Relaxed structures from a DFT study of these cases:
- C on O's site with added H near the interface of amorphous HfO2 on amorphous In3GaZn2O8
- C on O's site near the interface of amorphous HfO2 on amorphous In3GaZn2O8

They can include metastable forms and reference structures, such as a clean host or a free molecule. Learned potentials proposed many of the starting structures, and made any amorphous part.

A periodic cell (CGa10Hf40In30O159Zn20, charge -1, net moment 1 μB), relaxed in r2SCAN:
260
Lattice="11 0 0 0 11 0 0 0 26.6804" pbc="T T T"
O 4.365 5.74 0.328
In 1.745 9.244 0.265
O 5.116 10.984 0.471
Ga 0.83 4.084 0.731
O 3.498 8.255 0.718
In 9.624 1.83 0.937
O 10.5 5.387 0.888
Zn 5.122 1.844 1.08
O 0.429 7.76 1.099
O 7.031 5.269 1.405
Zn 6.909 7.355 1.417
O 8.855 7.336 1.537
O 7.432 9.695 1.481
In 9.622 9.379 1.794
O 0.588 2.598 1.877
In 4.893 9.497 1.947
O 0.71 10.197 1.885
In 1.89 0.947 1.967
O 1.951 5.045 1.966
In 3.68 6.497 2.118
In 8.902 5.257 2.345
Zn 7.259 0.393 2.413
O 3.595 2.145 2.396
Ga 0.755 6.452 2.401
O 9.268 0.401 2.463
O 6.454 2.253 2.516
Zn 5.952 4.1 2.461
O 5.414 7.593 2.75
O 9.165 3.191 2.758
O 3.145 10.402 2.903
Zn 3.051 3.783 3.281
O 2.135 7.339 3.286
O 4.623 5.006 3.463
O 5.776 10.676 3.56
O 10.522 5.92 3.651
In 1.558 9.25 3.709
Zn 4.244 0.848 3.826
O 10.284 9.062 3.885
Zn 7.78 2.47 3.984
In 0.026 3.369 3.98
O 0.719 1.263 4.249
O 7.901 5.58 4.247
In 9.972 0.105 4.508
In 5.806 6.551 4.67
In 9.274 7.354 4.704
O 1.89 3.944 4.781
O 7.316 8.068 4.843
O 8.015 0.67 4.899
In 6.65 9.898 5.328
O 3.526 1.321 5.497
O 9.835 3.692 5.644
O 7.09 3.083 5.713
O 3.879 6.908 5.664
O 1.888 9.295 5.768
Ga 8.116 4.647 5.895
In 1.566 1.101 6.221
In 2.664 5.254 6.21
O 6.365 5.519 6.405
O 4.779 9.691 6.369
Ga 3.389 8.451 6.538
O 10.688 10.989 6.512
O 9.932 7.866 6.603
Ga 4.291 0.401 6.915
In 7.66 1.362 6.928
Zn 5.532 3.573 6.908
Zn 0.355 9.116 6.982
O 7.527 10.29 7.187
O 5.611 1.545 7.43
O 3.866 4.253 7.532
O 8.842 5.248 7.532
O 1.07 5.546 7.468
In 10.676 3.97 7.634
O 2.772 0.278 7.923
O 0.897 2.225 7.908
O 9.15 2.253 8.025
Ga 9.174 7.004 8.007
Zn 6.378 6.064 8.221
O 2.89 8.071 8.277
In 10.366 0.504 8.562
O 6.354 4.035 8.812
O 7.568 7.55 8.802
O 0.556 9.706 8.859
Zn 1.526 6.72 8.983
In 7.059 9.694 9.112
Zn 2.207 1.881 9.31
O 10.453 6.963 9.352
Zn 5.489 1.307 9.451
O 7.353 0.989 9.649
In 8.13 3.32 9.559
In 4.34 4.463 9.598
In 2.713 9.758 9.558
O 5.002 10.365 9.655
O 10.146 4.211 9.782
O 9.119 9.923 9.762
O 4.035 2.425 9.865
O 5.324 6.425 9.886
O 2.687 5.686 10.274
Ga 10.564 8.742 10.272
O 10.505 1.078 10.527
O 1.362 8.043 10.746
O 2.361 0.429 10.763
Ga 9.828 5.823 10.848
O 8 5.211 11.036
O 1.716 2.985 11.14
In 7.053 7.093 11.06
In 3.846 7.17 11.237
In 8.578 0.421 11.275
O 6.758 9.175 11.279
O 9.196 7.563 11.414
O 8.559 2.578 11.544
In 10.662 2.954 11.498
Ga 5.216 10.2 11.636
O 3.644 9.149 11.669
Zn 0.821 0.31 11.88
In 3.556 1.955 11.908
O 4.141 4.1 12.064
In 2.093 4.797 12.114
O 5.506 1.05 12.199
O 10.787 9.657 12.168
Zn 7.453 3.89 12.331
O 10.814 5.049 12.309
O 5.478 6.71 12.634
In 1.285 8.253 12.828
O 10.875 1.531 13.134
O 2.652 6.64 13.182
In 9.181 8.674 13.208
Ga 5.168 4.946 13.341
O 8.254 10.787 13.272
O 2.599 1.049 13.568
O 5.26 10.122 13.69
C 6.505 3.493 13.925
O 10.725 7.306 13.896
Zn 5.819 8.268 13.906
O 1.607 3.947 13.975
O 7.625 7.756 14.078
Hf 6.356 0.926 14.226
Zn 3.39 10.384 14.259
Zn 9.656 0.671 14.448
Hf 0.038 5.342 14.492
Hf 1.184 2.105 14.67
O 2.146 8.819 14.683
O 7.515 4.117 14.815
O 4.247 5.325 14.987
O 10.485 3.243 15.172
Hf 3.135 7.028 15.313
O 8.128 1.426 15.395
O 4.944 1.849 15.401
O 0.316 0.124 15.451
Zn 7.861 6.604 15.538
O 4.847 8.093 15.625
O 9.47 5.574 15.654
O 1.402 6.048 15.864
Hf 5.594 3.936 15.958
O 3.089 10.6 16.223
O 6.25 10.794 16.162
Hf 8.864 3.673 16.338
O 2.292 2.217 16.366
O 6.457 5.665 16.593
Hf 1.254 9.79 16.602
Hf 4.121 1.048 17.046
O 7.633 7.987 17.037
O 6.994 2.924 17.11
Hf 5.825 8.982 17.17
Hf 7.597 0.953 17.342
O 2.541 7.849 17.324
O 10.78 8.283 17.319
O 4.294 3.61 17.507
O 0.298 4.363 17.606
O 9.351 10.761 17.634
Hf 0.856 6.539 17.826
Hf 2.108 3.428 17.943
O 9.383 2.232 17.953
O 8.648 4.817 18.04
Hf 9.015 8.847 18.319
O 5.773 1.199 18.411
O 4.434 10.008 18.428
O 1.248 10.751 18.392
Hf 7.019 6.077 18.451
O 5.319 7.513 18.498
O 7.182 10.032 18.609
O 3.315 1.892 18.776
O 2.282 5.31 18.852
Hf 10.478 0.681 19.111
O 0.89 2.257 19.115
Hf 10.075 3.822 19.272
Hf 5.215 3.042 19.442
Hf 3.596 8.237 19.368
O 5.954 4.872 19.484
O 10.684 5.978 19.518
O 8.343 7.282 19.518
O 1.466 7.764 19.708
O 10.036 9.546 19.935
Hf 5.882 10.77 20.081
Hf 2.439 0.757 20.189
O 6.831 2.42 20.445
O 9.752 2.05 20.538
O 8.657 4.585 20.586
Hf 1.519 5.833 20.722
O 2.652 9.778 20.721
O 4.468 1.087 20.798
O 3.603 6.73 20.752
O 5.024 9.113 20.878
O 0.544 0.278 20.971
O 0.411 4.076 21.033
O 4.246 3.716 21.131
Hf 9.302 6.38 21.131
Hf 0.656 9.14 21.18
O 7.285 10.705 21.461
O 2.223 1.999 21.781
Hf 7.534 3.495 21.904
O 0.111 7.035 21.895
Hf 0.183 2.215 22.041
O 8.024 7.627 22.097
Hf 4.424 5.518 22.198
O 6.429 5.196 22.379
O 2.272 5.647 22.581
Hf 3.892 9.129 22.599
Hf 4.133 2.184 22.66
Hf 8.189 9.536 22.683
O 1.954 8.6 22.815
O 10.214 9.429 22.77
O 8.882 5.359 23.012
O 4.142 0.038 23.116
O 6.21 2.377 23.174
O 8.968 2.606 23.16
O 4.842 7.381 23.273
O 4.068 4.091 23.627
O 0.557 0.712 23.691
O 0.438 3.293 23.786
Hf 7.268 6.584 23.793
Hf 1.371 6.907 23.855
O 8.631 10.93 24.232
O 7.277 8.652 24.282
Hf 9.738 4.246 24.517
Hf 7.54 1.7 24.598
O 3.221 1.867 24.564
Hf 10.516 10.267 24.686
O 3.768 9.196 24.849
O 6.136 0.212 24.873
O 10.95 5.926 24.895
O 5.783 5.803 25.007
O 2.819 6.338 25.071
Hf 4.127 0.128 25.248
Hf 1.164 1.922 25.226
O 0.592 8.522 25.231
O 8.019 3.526 25.359
O 8.445 6.233 25.441
Hf 3.867 4.321 25.601
Hf 4.521 7.388 25.602
Hf 7.274 9.938 26.097
O 10.864 0.579 26.181
O 10.578 3.131 26.163
O 2.153 3.538 26.247
O 9.286 9.164 26.205
Zn 6.766 4.646 26.292
O 5.29 3.143 26.355
Hf 10.03 7.125 26.351
O 2.401 0.304 26.487
O 7.946 1 26.568
O 6.065 8.3 26.576

A periodic cell (CGa10Hf40In30O159Zn20, charge +1, net moment 1 μB), relaxed in r2SCAN:
260
Lattice="11 0 0 0 11 0 0 0 26.6804" pbc="T T T"
O 4.302 5.763 0.32
In 1.712 9.291 0.292
O 5.082 10.992 0.5
O 3.465 8.282 0.722
Ga 0.812 4.109 0.751
O 10.465 5.398 0.864
In 9.607 1.844 0.978
Zn 5.076 1.873 1.075
O 0.401 7.785 1.118
O 6.964 5.311 1.429
Zn 6.894 7.417 1.43
O 7.404 9.661 1.478
O 8.844 7.35 1.574
In 9.614 9.391 1.82
O 0.545 2.635 1.894
O 0.7 10.214 1.923
O 1.914 5.051 2.009
In 4.841 9.517 1.993
In 1.837 0.977 2.087
In 3.657 6.496 2.131
In 8.859 5.261 2.312
Zn 7.231 0.387 2.363
O 3.554 2.179 2.378
Ga 0.733 6.48 2.416
O 9.233 0.4 2.491
Zn 5.943 4.096 2.494
O 6.377 2.233 2.559
O 9.097 3.192 2.737
O 5.378 7.608 2.753
O 3.133 10.432 2.963
Zn 3.017 3.786 3.323
O 2.123 7.347 3.298
O 4.585 5.005 3.47
O 10.51 5.869 3.647
O 5.798 10.674 3.568
Zn 4.325 0.921 3.771
In 1.564 9.254 3.761
In 10.966 3.433 3.948
O 10.287 9.064 3.9
Zn 7.764 2.399 3.99
O 0.717 1.288 4.195
O 7.88 5.581 4.219
In 9.984 0.116 4.532
In 5.789 6.546 4.653
In 9.253 7.346 4.674
O 1.856 3.819 4.862
O 7.293 8.054 4.866
O 8.034 0.651 4.966
In 6.675 9.903 5.347
O 3.573 1.423 5.42
O 9.776 3.624 5.624
O 7.056 3.036 5.695
O 3.884 6.85 5.707
Ga 8.066 4.613 5.842
O 1.896 9.155 5.814
In 1.594 1.419 6.148
In 2.651 5.21 6.225
O 6.304 5.446 6.349
O 4.756 9.703 6.323
O 10.791 0.077 6.496
Ga 3.431 8.409 6.54
O 9.887 7.95 6.552
Ga 4.277 0.43 6.805
Zn 5.492 3.521 6.837
Zn 0.328 9.166 6.939
In 7.638 1.375 6.999
O 7.5 10.295 7.233
O 8.805 5.305 7.429
O 0.996 5.534 7.39
O 5.581 1.518 7.451
O 3.822 4.133 7.513
In 10.562 3.974 7.629
O 2.745 0.429 7.803
O 0.894 2.323 7.93
Ga 9.1 7.06 7.911
O 9.113 2.285 8.093
Zn 6.442 5.986 8.156
O 3.009 8.08 8.357
In 10.409 0.565 8.519
O 7.514 7.526 8.748
O 6.396 4.012 8.772
O 0.573 9.704 8.847
Zn 1.289 6.488 9.008
In 7.072 9.63 9.133
O 10.344 7.005 9.268
In 2.668 9.981 9.325
Zn 2.169 2.03 9.379
Zn 5.426 1.179 9.451
In 4.41 4.355 9.545
O 4.893 10.247 9.605
O 7.303 1.057 9.674
In 8.089 3.336 9.724
O 9.131 9.963 9.741
O 10.145 4.237 9.768
O 5.335 6.316 9.828
O 4.057 2.375 9.944
O 2.697 5.485 10.155
Ga 10.567 8.734 10.234
In 3.625 7.357 10.315
O 10.557 1.159 10.476
O 1.313 7.728 10.665
O 2.375 0.417 10.765
Ga 9.851 5.876 10.794
O 8.075 5.192 11.109
In 6.992 6.96 11.077
In 8.635 0.546 11.183
O 1.753 2.934 11.207
O 6.6 8.981 11.156
O 9.161 7.589 11.384
In 10.709 3.011 11.552
Ga 5.061 9.94 11.574
O 8.617 2.647 11.682
O 3.497 8.895 11.668
Zn 0.806 0.314 11.841
In 3.601 1.843 11.975
O 10.955 9.578 12.02
In 2.167 4.778 12.105
O 5.4 0.694 12.164
O 10.968 5.189 12.162
O 4.136 3.963 12.274
In 1.509 8.218 12.719
Zn 8.152 4.21 12.839
O 5.73 6.464 12.797
O 8.182 10.654 12.976
O 10.857 1.449 13.134
In 9.279 8.762 13.095
Ga 5.072 4.915 13.509
O 2.353 6.383 13.495
O 5.217 9.712 13.649
O 2.688 0.96 13.661
C 6.556 3.505 13.738
O 6.513 2.259 13.829
O 10.79 7.476 13.893
O 1.305 3.836 13.96
Zn 5.918 7.915 14.028
Hf 6.531 0.219 14.052
O 9.288 4.697 14.347
O 7.803 8.133 14.337
Zn 3.421 10.259 14.321
Hf 0.152 5.57 14.361
Zn 9.75 0.775 14.652
Hf 1.189 1.981 14.691
O 2.222 8.708 14.698
O 4.386 5.286 15.233
O 8.094 0.38 15.413
Hf 3.089 6.957 15.44
O 0.413 10.938 15.391
Zn 8.495 6.843 15.479
O 10.362 2.494 15.621
O 4.877 7.951 15.704
O 4.777 2.37 15.875
O 1.546 5.746 16.005
O 5.809 10.836 16.132
Hf 5.759 4.014 16.187
O 7.188 5.497 16.186
O 10.069 5.989 16.261
O 3.062 10.561 16.251
O 2.248 2.227 16.401
O 7.465 2.832 16.408
Hf 9.2 3.958 16.361
Hf 1.263 9.727 16.659
Hf 4.176 0.967 17.034
O 7.584 7.885 17.112
Hf 5.775 8.97 17.161
Hf 7.744 0.949 17.295
O 2.44 7.817 17.342
O 10.738 8.312 17.403
O 10.953 4.105 17.675
Hf 0.604 6.447 17.698
O 9.434 10.694 17.695
Hf 1.782 3.328 17.943
O 5.599 4.463 18.188
O 8.491 4.681 18.229
Hf 7.057 6.108 18.178
O 9.171 2.06 18.323
O 5.922 1.312 18.386
O 5.287 7.418 18.444
Hf 8.991 8.833 18.371
O 4.437 9.986 18.467
O 7.167 10.03 18.505
O 1.274 10.718 18.461
O 3.415 2.121 18.686
O 2.105 5.169 18.763
O 0.872 2.11 19.205
Hf 10.422 0.572 19.272
Hf 3.543 8.181 19.387
Hf 9.88 3.693 19.481
O 10.61 5.944 19.519
O 8.233 7.191 19.491
Hf 5.237 2.956 19.579
O 1.462 7.758 19.786
O 9.962 9.5 20.031
Hf 5.881 10.685 20.037
Hf 2.458 0.754 20.093
O 6.883 2.74 20.524
O 4.542 1.12 20.711
O 8.618 4.609 20.741
Hf 1.458 5.798 20.662
O 3.607 6.604 20.65
O 2.702 9.784 20.722
O 9.779 1.954 20.753
O 5.041 9.064 20.889
O 0.629 0.219 21.024
O 0.388 4.031 21.036
O 4.336 3.82 21.143
Hf 9.246 6.428 21.148
Hf 0.684 9.117 21.224
O 7.319 10.74 21.356
O 2.292 2.002 21.703
O 0.059 7.031 21.907
Hf 0.283 2.188 22.114
O 8.02 7.697 22.111
Hf 7.492 3.655 22.155
Hf 4.326 5.607 22.305
O 6.351 5.345 22.356
O 2.2 5.678 22.539
Hf 3.879 9.204 22.611
Hf 4.133 2.212 22.691
Hf 8.202 9.618 22.668
O 1.951 8.614 22.82
O 10.212 9.454 22.806
O 4.178 0.101 23.105
O 8.766 5.372 23.097
O 6.176 2.437 23.252
O 8.918 2.662 23.311
O 4.788 7.454 23.278
O 3.991 4.094 23.629
O 0.591 0.718 23.739
O 0.446 3.299 23.822
Hf 7.213 6.691 23.833
Hf 1.306 6.925 23.848
O 7.247 8.747 24.248
O 8.616 10.991 24.243
O 3.211 1.887 24.568
Hf 9.734 4.23 24.575
Hf 7.513 1.743 24.711
Hf 10.49 10.285 24.721
O 3.73 9.248 24.849
O 6.116 0.247 24.912
O 10.886 5.956 24.889
O 5.708 5.824 24.978
O 2.786 6.341 25.017
O 0.573 8.54 25.245
Hf 4.11 0.16 25.283
Hf 1.165 1.911 25.302
O 8.01 3.575 25.477
O 8.357 6.358 25.49
Hf 3.843 4.327 25.613
Hf 4.447 7.424 25.627
Hf 7.248 9.938 26.102
O 10.838 0.579 26.225
O 10.57 3.121 26.184
O 9.262 9.19 26.214
O 5.281 3.149 26.335
O 2.137 3.556 26.277
Zn 6.722 4.733 26.304
Hf 9.999 7.153 26.364
O 2.378 0.349 26.505
O 6.052 8.287 26.523
O 7.916 1.002 26.636

A periodic cell (CGa10Hf40In30O159Zn20, charge +2), relaxed in r2SCAN:
260
Lattice="11 0 0 0 11 0 0 0 26.6804" pbc="T T T"
O 4.33 5.77 0.311
In 1.731 9.289 0.278
O 5.114 0.008 0.494
O 3.481 8.286 0.718
Ga 0.824 4.119 0.752
O 10.489 5.418 0.878
In 9.621 1.853 0.969
Zn 5.103 1.881 1.086
O 0.408 7.807 1.123
O 7.011 5.313 1.415
Zn 6.908 7.404 1.42
O 7.412 9.688 1.482
O 8.853 7.363 1.569
In 9.616 9.403 1.802
O 0.589 2.639 1.908
O 0.706 10.234 1.908
In 1.88 0.979 2.017
O 1.941 5.078 1.978
In 4.876 9.521 1.967
In 3.673 6.517 2.118
In 8.892 5.269 2.327
Zn 7.234 0.411 2.359
O 3.592 2.167 2.409
Ga 0.747 6.487 2.409
O 9.244 0.413 2.48
O 6.443 2.267 2.524
Zn 5.961 4.113 2.459
O 9.152 3.202 2.754
O 5.398 7.617 2.751
O 3.144 10.427 2.918
Zn 3.047 3.812 3.27
O 2.133 7.362 3.29
O 4.623 5.02 3.447
O 10.52 5.918 3.647
O 5.788 10.701 3.563
In 1.557 9.268 3.703
Zn 4.263 0.875 3.825
O 10.282 9.081 3.885
Zn 7.785 2.434 3.979
In 0.021 3.387 3.969
O 0.729 1.261 4.235
O 7.908 5.589 4.233
In 9.972 0.121 4.507
In 5.804 6.556 4.651
In 9.261 7.361 4.663
O 1.885 3.93 4.773
O 7.31 8.075 4.842
O 8.03 0.667 4.939
In 6.666 9.915 5.32
O 3.535 1.313 5.5
O 9.826 3.632 5.627
O 3.868 6.875 5.639
O 7.092 3.06 5.694
O 1.902 9.297 5.752
Ga 8.117 4.624 5.856
In 1.585 1.121 6.207
In 2.648 5.238 6.199
O 4.785 9.665 6.339
O 6.347 5.485 6.356
Ga 3.395 8.425 6.5
O 10.72 10.988 6.485
O 9.944 7.872 6.55
Zn 5.529 3.541 6.829
Ga 4.292 0.363 6.903
Zn 0.368 9.106 6.948
In 7.658 1.377 6.974
O 7.517 10.296 7.195
O 5.597 1.525 7.416
O 3.858 4.175 7.467
O 8.851 5.242 7.467
O 1.075 5.478 7.487
In 10.641 3.923 7.639
O 2.781 0.257 7.928
O 0.921 2.203 7.915
Ga 9.2 6.981 7.934
O 9.149 2.264 8.059
Zn 6.428 6 8.171
O 2.894 8.014 8.229
In 10.392 0.521 8.508
O 6.385 4.023 8.771
O 7.59 7.482 8.754
O 0.553 9.694 8.83
Zn 1.559 6.64 8.991
In 7.072 9.584 9.069
Zn 2.237 1.828 9.326
O 10.457 6.946 9.286
Zn 5.467 1.247 9.42
In 4.366 4.404 9.491
In 2.696 9.688 9.507
O 5.036 10.299 9.572
O 7.342 1.134 9.65
In 8.082 3.304 9.7
O 9.101 9.935 9.709
O 10.124 4.174 9.774
O 4.062 2.404 9.928
O 5.353 6.341 9.875
Ga 10.568 8.714 10.197
O 2.745 5.548 10.286
O 10.545 1.101 10.466
O 1.39 7.937 10.655
O 2.421 0.346 10.778
Ga 9.866 5.812 10.777
In 7.09 6.958 11.001
In 8.616 0.483 11.162
O 1.749 2.869 11.21
O 8.074 5.137 11.186
In 3.887 7.046 11.22
O 6.71 8.997 11.189
O 9.2 7.549 11.338
In 10.699 2.944 11.515
Ga 5.193 10.029 11.507
O 3.62 9.026 11.583
O 8.624 2.571 11.676
Zn 0.815 0.284 11.794
In 3.612 1.843 11.948
O 10.857 9.601 12.016
O 5.509 0.797 12.166
In 2.121 4.682 12.154
O 10.961 5.143 12.163
O 4.136 3.967 12.324
O 5.541 6.597 12.678
In 1.392 8.224 12.715
Zn 8.004 3.974 12.851
In 9.215 8.753 13.042
O 8.175 10.716 13.031
O 10.885 1.399 13.12
O 2.707 6.503 13.183
Ga 4.982 5.044 13.542
O 2.781 1.041 13.712
O 5.252 9.811 13.669
C 6.325 3.522 13.766
O 10.749 7.403 13.821
O 1.278 3.849 14.012
Zn 5.898 8.002 13.998
Hf 6.486 0.336 14.057
O 7.776 7.989 14.213
O 5.905 2.448 14.316
O 9.148 4.572 14.337
Hf 10.974 5.488 14.325
Zn 3.408 10.292 14.322
Zn 9.721 0.689 14.642
O 2.223 8.729 14.57
Hf 1.149 1.938 14.682
O 4.299 5.349 15.257
O 8.034 0.42 15.441
Hf 3.073 7.062 15.405
O 0.387 10.882 15.364
Zn 8.444 6.879 15.529
O 10.327 2.439 15.591
O 4.878 8.034 15.674
O 1.468 5.885 15.802
O 5.682 0.086 16.11
Hf 5.708 4.12 16.235
O 7.093 5.598 16.222
O 9.997 5.943 16.2
O 3.038 10.48 16.267
O 2.177 1.995 16.426
O 7.35 2.875 16.444
Hf 9.178 3.887 16.377
Hf 1.214 9.752 16.736
O 4.374 2.959 17.038
O 7.585 7.991 17.079
Hf 4.067 0.913 17.168
Hf 5.758 9.036 17.168
Hf 7.704 0.992 17.337
O 2.386 7.838 17.273
O 10.701 8.288 17.389
O 0.048 4.121 17.564
Hf 0.595 6.403 17.606
O 9.429 10.756 17.703
Hf 1.888 3.277 17.903
O 8.573 4.758 18.174
Hf 7.12 6.159 18.199
O 9.159 2.153 18.25
O 5.726 4.685 18.311
O 5.283 7.564 18.425
Hf 8.993 8.89 18.374
O 5.894 1.305 18.463
O 4.396 10.104 18.466
O 7.143 10.097 18.479
O 1.231 10.745 18.502
O 2.122 5.171 18.691
O 3.268 1.975 18.871
O 0.794 2.206 19.188
Hf 10.405 0.641 19.281
Hf 5.15 3.044 19.427
Hf 9.971 3.751 19.434
Hf 3.554 8.246 19.438
O 10.651 5.939 19.475
O 8.289 7.257 19.493
O 1.49 7.794 19.792
O 9.96 9.54 20.034
Hf 5.869 10.773 20.077
Hf 2.413 0.766 20.255
O 6.765 2.802 20.457
Hf 1.494 5.819 20.614
O 3.639 6.62 20.599
O 9.72 2.03 20.721
O 8.627 4.627 20.669
O 4.516 1.124 20.802
O 2.672 9.798 20.78
O 5.009 9.11 20.876
O 0.549 0.265 21.066
O 4.27 3.839 21.076
O 0.38 4.077 21.063
Hf 9.273 6.426 21.14
Hf 0.658 9.126 21.238
O 7.329 10.758 21.371
O 2.239 2.041 21.805
O 0.08 7.046 21.876
Hf 0.195 2.24 22.15
Hf 7.513 3.629 22.061
O 8.028 7.689 22.097
O 6.377 5.316 22.334
Hf 4.353 5.598 22.252
O 2.232 5.713 22.501
Hf 3.869 9.212 22.643
Hf 4.145 2.239 22.673
Hf 8.203 9.605 22.67
O 1.941 8.633 22.849
O 10.211 9.438 22.823
O 4.153 0.114 23.132
O 8.804 5.375 23.054
O 6.209 2.439 23.218
O 8.974 2.665 23.27
O 4.789 7.452 23.255
O 4.028 4.12 23.609
O 0.566 0.747 23.746
O 0.456 3.342 23.849
Hf 7.242 6.668 23.811
Hf 1.333 6.92 23.836
O 8.626 10.985 24.235
O 7.258 8.728 24.253
O 3.236 1.926 24.588
Hf 9.728 4.268 24.575
Hf 7.538 1.746 24.671
Hf 10.499 10.296 24.726
O 6.132 0.259 24.897
O 10.915 5.969 24.894
O 3.751 9.257 24.862
O 5.743 5.841 24.973
O 2.804 6.343 25.017
Hf 4.127 0.186 25.279
Hf 1.171 1.94 25.291
O 0.582 8.549 25.253
O 8.01 3.575 25.44
O 8.404 6.32 25.463
Hf 3.85 4.332 25.598
Hf 4.474 7.424 25.613
Hf 7.254 9.955 26.099
O 10.859 0.594 26.233
O 10.572 3.143 26.2
O 9.268 9.2 26.217
O 2.15 3.565 26.284
Zn 6.731 4.724 26.295
O 5.285 3.175 26.359
Hf 10.02 7.165 26.362
O 2.398 0.358 26.515
O 6.058 8.306 26.544
O 7.938 1.014 26.614
